Computed values

formula & system & method & remark & initial-state O 1s binding-energy shift (relative to its element's mean in the defect-free film) [eV] & initial-state O 1s binding-energy shift (relative to the same atom without the defect) [eV] \\
\hline
amorphous In-Ga-Zn-O (In:Ga:Zn = 1:1:2) & O atom (bonded to 1 In, 1 Ga and 1 Zn; 3.44 Å from the defect) at an O vacancy (charge +2; the missing O was bonded to 1 Ga and 2 Zn; nearest metals Zn at 2.4 Å, Zn at 2.5 Å, Ga at 3.0 Å, Zn at 3.1 Å and Ga at 3.3 Å) & r2SCAN meta-GGA & not checked against measurements; a learned potential made the glass; without the cell's charged background, about 0.2 eV higher per unit of positive charge; with the core hole its sign may differ & 0.28 & 0.33 \\
amorphous In-Ga-Zn oxide (In:Ga:Zn = 2:3:1) & O atom (bonded to 1 In, 1 Ga and 2 Zn; 3.37 Å from the defect) at an O vacancy holding two H (charge +2; as one H on metal and a hydroxyl; the missing O was bonded to 1 In, 2 Ga and 1 Zn; nearest metals Ga at 1.8 Å, Ga at 2.3 Å, In at 2.4 Å, Zn at 2.8 Å and Ga at 3.4 Å) & r2SCAN meta-GGA & not checked against measurements; a learned potential made the glass; without the cell's charged background, about 0.2 eV higher per unit of positive charge; with the core hole its sign may differ & 0.22 & 0.36 \\
amorphous indium gallium oxide with an atomic In:Ga ratio of 2:1 & O atom (bonded to 3 In and 1 Ga; 3.74 Å from the defect) at an O vacancy holding one H (charge -1; as H on metal; the missing O was bonded to 2 In and 1 Ga; nearest metals Ga at 1.5 Å, In at 2.0 Å, In at 2.6 Å, In at 3.2 Å and Ga at 3.2 Å) & r2SCAN meta-GGA & not checked against measurements; a learned potential made the glass; it may ionize in a larger cell; metals trap two of the electrons, and in HSE06 such forms are almost never as stable as charge +1; without the cell's charged background, about 0.2 eV higher per unit of positive charge; with the core hole its sign may differ & -0.34 & -0.19 \\
amorphous In-Ga-Zn-O (In:Ga:Zn = 1:4:1) & O atom (bonded to 1 In, 1 Ga and 1 Zn; 3.06 Å from the defect) at an O vacancy (charge 0; the missing O was bonded to 1 In, 1 Ga and 1 Zn; nearest metals Ga at 1.5 Å, In at 1.8 Å, Zn at 2.5 Å, Ga at 3.3 Å and Ga at 3.5 Å) & r2SCAN meta-GGA & not checked against measurements; a learned potential made the glass; with the core hole its sign may differ & -0.74 & -0.08 \\
amorphous In-Ga-Zn-O (In:Ga:Zn = 2:1:3) & O atom (bonded to 3 In; 2.99 Å from the defect) at an O vacancy with one H 3.7 Å away (charge +1; as H on metal; the missing O was bonded to 3 In and 2 Zn; the metals nearest to the vacant site are Zn at 2.2 Å, In at 2.2 Å, In at 2.3 Å, In at 2.5 Å and Zn at 2.5 Å) & r2SCAN meta-GGA & not checked against measurements; a learned potential made the glass; without the cell's charged background, about 0.2 eV higher per unit of positive charge; with the core hole its sign may differ & -0.21 & 0.03 \\
amorphous In-Ga oxide (In:Ga = 1:1) & O atom (bonded to 2 In and 1 Ga; 2.88 Å from the defect) at an O vacancy holding two H (charge 0; as two H on metals; the missing O was bonded to 3 Ga; nearest metals Ga at 1.6 Å, Ga at 2.1 Å, Ga at 2.4 Å, In at 3.3 Å and Ga at 3.4 Å) & r2SCAN meta-GGA & not checked against measurements; a learned potential made the glass; includes a lasting rearrangement of the glass; with the core hole its sign may differ & -0.29 & -0.22 \\
amorphous gallium zinc oxide with an atomic Ga:Zn ratio of 1:5 & O atom (bonded to 4 Zn; 3.19 Å from the defect) at interstitial H (charge +1; as a hydroxyl; nearest metals Zn at 2.4 Å, Zn at 2.5 Å, Zn at 2.6 Å, Zn at 2.8 Å and Zn at 2.8 Å) & r2SCAN meta-GGA & not checked against measurements; a learned potential made the glass; without the cell's charged background, about 0.2 eV higher per unit of positive charge; with the core hole its sign may differ & -0.02 & 0.02 \\
amorphous InGaZnO$_4$ cooled from the melt at 3 K/ps & O atom (bonded to 2 In and 1 Zn; 3.56 Å from the defect) at an O vacancy with one H 3.7 Å away (charge -1; as H on metal; the missing O was bonded to 1 In, 1 Ga and 2 Zn; the metals nearest to the vacant site are Ga at 1.2 Å, Ga at 1.7 Å, Ga at 2.8 Å, Zn at 3.0 Å and In at 3.3 Å) & r2SCAN meta-GGA & not checked against measurements; a learned potential made the glass; it may ionize in a larger cell; metals trap two of the electrons, and in HSE06 such forms are almost never as stable as charge +1; without the cell's charged background, about 0.2 eV higher per unit of positive charge; with the core hole its sign may differ & -0.44 & -0.02 \\
amorphous In-Ga oxide (In:Ga = 3:1) & O atom (bonded to 4 In; 2.81 Å from the defect) at interstitial H (charge -1; as H on metal; nearest metals In at 1.8 Å, In at 2.1 Å, In at 2.8 Å, In at 2.9 Å and In at 3.5 Å) & r2SCAN meta-GGA & not checked against measurements; a learned potential made the glass; usually not the lowest form at this charge; without the cell's charged background, about 0.2 eV higher per unit of positive charge; with the core hole its sign may differ & 0.03 & -0.03 \\
amorphous In-Ga-Zn oxide (In:Ga:Zn = 3:1:1) & O atom (bonded to 2 In and 2 Zn; 2.84 Å from the defect) at an O vacancy holding one H (charge +1; as H on metal; the missing O was bonded to 2 In and 2 Zn; nearest metals Zn at 1.7 Å, Zn at 1.8 Å, In at 2.5 Å, In at 2.7 Å and Zn at 3.6 Å) & r2SCAN meta-GGA & not checked against measurements; a learned potential made the glass; without the cell's charged background, about 0.2 eV higher per unit of positive charge; with the core hole its sign may differ & 0.57 & 0.12 \\
amorphous Ga-Zn oxide (Ga:Zn = 2:1) & O atom (bonded to 2 Ga and 1 Zn; 2.73 Å from the defect) at interstitial H (charge -1; as H on metal; nearest metals Ga at 1.6 Å, Ga at 2.7 Å, Zn at 2.8 Å, Zn at 3.0 Å and Ga at 3.0 Å) & r2SCAN meta-GGA & not checked against measurements; a learned potential made the glass; usually not the lowest form at this charge; includes a lasting rearrangement of the glass; without the cell's charged background, about 0.2 eV higher per unit of positive charge; with the core hole its sign may differ & 0.26 & -0.04 \\
amorphous In-Ga-Zn-O (In:Ga:Zn = 1:3:6) & O atom (bonded to 1 Ga and 2 Zn; 2.85 Å from the defect) at an O vacancy with one H 2.9 Å away (charge -1; as H on metal; the missing O was bonded to 1 Ga and 2 Zn; the metals nearest to the vacant site are Ga at 1.5 Å, Zn at 1.7 Å, Zn at 1.8 Å, Zn at 2.7 Å and Ga at 3.3 Å) & r2SCAN meta-GGA & not checked against measurements; a learned potential made the glass; metals trap two of the electrons, and in HSE06 such forms are almost never as stable as charge +1; without the cell's charged background, about 0.2 eV higher per unit of positive charge; with the core hole its sign may differ & -0.76 & 0.10 \\
amorphous In-Ga-Zn-O (In:Ga:Zn = 10:1:1) & O atom (bonded to 2 In and 1 Ga; 3.08 Å from the defect) at an O vacancy with one H 2.7 Å away (charge -1; as H on metal; the missing O was bonded to 3 In; the metals nearest to the vacant site are Ga at 1.6 Å, In at 2.1 Å, In at 2.1 Å, In at 2.2 Å and In at 3.9 Å) & r2SCAN meta-GGA & not checked against measurements; a learned potential made the glass; it may ionize in a larger cell; metals trap two of the electrons, and in HSE06 such forms are almost never as stable as charge +1; without the cell's charged background, about 0.2 eV higher per unit of positive charge; with the core hole its sign may differ & 0.42 & 0.17 \\
amorphous In-Ga oxide (In:Ga = 1:2) & O atom (bonded to 3 In and 1 Ga; 3.16 Å from the defect) at an O vacancy holding one H (charge +1; as H on metal; the missing O was bonded to 2 Ga; nearest metals Ga at 1.8 Å, Ga at 2.0 Å, Ga at 2.7 Å, In at 3.3 Å and In at 3.6 Å) & r2SCAN meta-GGA & not checked against measurements; a learned potential made the glass; without the cell's charged background, about 0.2 eV higher per unit of positive charge; with the core hole its sign may differ & -0.13 & 0.01 \\
amorphous In-Ga-Zn-O (In:Ga:Zn = 1:2:1) & O atom (bonded to 3 Ga and 1 Zn; 3.76 Å from the defect) at interstitial H (charge -1; as a hydroxyl; nearest metals Zn at 2.2 Å, Ga at 2.2 Å, In at 2.7 Å, Zn at 2.8 Å and Ga at 3.1 Å) & r2SCAN meta-GGA & not checked against measurements; a learned potential made the glass; metals trap two of the electrons, and in HSE06 such forms are almost never as stable as charge +1; without the cell's charged background, about 0.2 eV higher per unit of positive charge; with the core hole its sign may differ & 0.62 & 0.04 \\
amorphous In-Zn oxide (In:Zn = 1:3) & O atom (bonded to 2 In and 2 Zn; 3.67 Å from the defect) at interstitial H (charge +1; as a hydroxyl; nearest metals Zn at 2.4 Å, Zn at 2.5 Å, In at 2.6 Å, In at 2.7 Å and In at 2.7 Å) & r2SCAN meta-GGA & not checked against measurements; a learned potential made the glass; without the cell's charged background, about 0.2 eV higher per unit of positive charge; with the core hole its sign may differ & 0.06 & 0.34 \\
amorphous In-Ga-Zn-O (In:Ga:Zn = 3:2:1) & O atom (bonded to 1 In, 1 Ga and 2 Zn; to 1 In, 1 Ga and 1 Zn without the defect; 2.16 Å from the defect) at interstitial H (charge -1; as H on metal; nearest metals In at 1.8 Å, Ga at 2.0 Å, Zn at 2.0 Å, Ga at 2.8 Å and Ga at 3.1 Å) & r2SCAN meta-GGA & not checked against measurements; a learned potential made the glass; usually not the lowest form at this charge; without the cell's charged background, about 0.2 eV higher per unit of positive charge; with the core hole its sign may differ & 0.14 & 0.32 \\
amorphous indium zinc oxide with an atomic In:Zn ratio of 1:1 & O atom (bonded to 3 In and 1 Zn; 3.87 Å from the defect) at an O vacancy (charge 0; the missing O was bonded to 1 In and 3 Zn; nearest metals In at 1.9 Å, Zn at 2.0 Å, Zn at 2.3 Å, Zn at 2.4 Å and In at 2.9 Å) & r2SCAN meta-GGA & not checked against measurements; a learned potential made the glass; it may ionize in a larger cell; with the core hole its sign may differ & -0.01 & -0.05 \\
amorphous In-Zn oxide (In:Zn = 5:1) & O atom (bonded to 3 In and 1 Zn; 2.60 Å from the defect) at an O vacancy holding two H (charge 0; as two H on metals; the missing O was bonded to 3 In; nearest metals In at 2.0 Å, In at 2.3 Å, In at 2.5 Å, Zn at 2.9 Å and In at 3.4 Å) & r2SCAN meta-GGA & not checked against measurements; a learned potential made the glass; with the core hole its sign may differ & 0.27 & 0.23 \\
amorphous gallium zinc oxide with an atomic Ga:Zn ratio of 5:1 & O atom (bonded to 2 Ga and 1 Zn; 3.29 Å from the defect) at interstitial H (charge -1; as a hydroxyl; nearest metals Ga at 2.5 Å, Ga at 2.8 Å, Ga at 2.8 Å, Ga at 2.8 Å and Zn at 3.2 Å) & r2SCAN meta-GGA & not checked against measurements; a learned potential made the glass; metals trap two of the electrons; without the cell's charged background, about 0.2 eV higher per unit of positive charge; with the core hole its sign may differ & -0.14 & -0.24 \\
amorphous gallium zinc oxide with an atomic Ga:Zn ratio of 1:2 & O atom (bonded to 1 Ga and 2 Zn; 3.95 Å from the defect) at interstitial H (charge +1; as a hydroxyl; nearest metals Zn at 2.2 Å, Ga at 2.5 Å, Zn at 2.5 Å, Zn at 2.9 Å and Ga at 3.0 Å) & r2SCAN meta-GGA & not checked against measurements; a learned potential made the glass; without the cell's charged background, about 0.2 eV higher per unit of positive charge; with the core hole its sign may differ & -0.67 & 0.10 \\
amorphous In-Ga-Zn-O (In:Ga:Zn = 4:1:1) & O atom (bonded to 4 In; 3.34 Å from the defect) at an O vacancy with one H 4.0 Å away (charge -1; as H on metal; the missing O was bonded to 4 In; the metals nearest to the vacant site are In at 1.7 Å, In at 1.9 Å, In at 2.0 Å, Zn at 3.7 Å and Ga at 3.8 Å) & r2SCAN meta-GGA & not checked against measurements; a learned potential made the glass; metals trap two of the electrons, and in HSE06 such forms are almost never as stable as charge +1; without the cell's charged background, about 0.2 eV higher per unit of positive charge; with the core hole its sign may differ & 0.42 & 0.01 \\
amorphous In-Ga-Zn-O (In:Ga:Zn = 2:1:1) & O atom (of a hydroxyl; neighbours Zn at 2.02 Å (which has 5 O), In at 2.19 Å (6 O), In at 2.56 Å (5 O); H at 0.981 Å; 0.98 Å from the defect) at two interstitial H from a split H2 (charge 0; as one H on metal and a hydroxyl; the metals nearest to either H are In at 1.7 Å, Zn at 2.5 Å, Ga at 2.6 Å, In at 2.6 Å and Ga at 3.0 Å) & r2SCAN meta-GGA & not checked against measurements; a learned potential made the glass; the structure isn't a minimum in HSE06; with the core hole its sign may differ & 0.81 & 1.17 \\
amorphous indium zinc oxide with an atomic In:Zn ratio of 1:5 & O atom (bonded to 5 Zn; 3.83 Å from the defect) at interstitial H (charge +1; as a hydroxyl; nearest metals Zn at 2.4 Å, Zn at 2.6 Å, Zn at 2.6 Å, Zn at 2.8 Å and Zn at 2.9 Å) & r2SCAN meta-GGA & not checked against measurements; a learned potential made the glass; includes a lasting rearrangement of the glass; without the cell's charged background, about 0.2 eV higher per unit of positive charge; with the core hole its sign may differ & 0.03 & -0.08 \\
amorphous indium zinc oxide with an atomic In:Zn ratio of 1:2 & O atom (bonded to 2 In and 2 Zn; 2.85 Å from the defect) at an O vacancy (charge 0; the missing O was bonded to 3 In and 2 Zn; nearest metals Zn at 1.6 Å, In at 1.9 Å, In at 2.4 Å, Zn at 2.4 Å and In at 2.7 Å) & r2SCAN meta-GGA & not checked against measurements; a learned potential made the glass; includes a lasting rearrangement of the glass; with the core hole its sign may differ & -0.03 & -0.01 \\
amorphous In-Ga-Zn-O (In:Ga:Zn = 3:1:2) & O atom (bonded to 1 In and 3 Zn; 3.30 Å from the defect) at an O vacancy with one H 4.4 Å away (charge -1; as H on metal; the missing O was bonded to 3 In; the metals nearest to the vacant site are In at 1.5 Å, In at 2.2 Å, Ga at 2.5 Å, In at 2.7 Å and In at 3.5 Å) & r2SCAN meta-GGA & not checked against measurements; a learned potential made the glass; it may ionize in a larger cell; metals trap two of the electrons, and in HSE06 such forms are almost never as stable as charge +1; includes a lasting rearrangement of the glass; without the cell's charged background, about 0.2 eV higher per unit of positive charge; with the core hole its sign may differ & 0.30 & -0.06 \\
amorphous In-Ga-Zn oxide (In:Ga:Zn = 5:1:3) & O atom (neighbours Zn at 1.96 Å (which has 3 O), Zn at 2.05 Å (5 O), In at 2.13 Å (6 O), In at 2.28 Å (5 O); 2.53 Å from the defect) at an O vacancy with one H 3.0 Å away (charge -1; as H on metal; the missing O was bonded to 1 Ga and 2 Zn; the metals nearest to the vacant site are Ga at 1.6 Å, Zn at 1.7 Å, Zn at 2.0 Å, Zn at 3.0 Å and Zn at 3.2 Å) & r2SCAN meta-GGA & not checked against measurements; a learned potential made the glass; it may ionize in a larger cell; metals trap two of the electrons, and in HSE06 such forms are almost never as stable as charge +1; without the cell's charged background, about 0.2 eV higher per unit of positive charge; with the core hole its sign may differ & -0.45 & -0.70 \\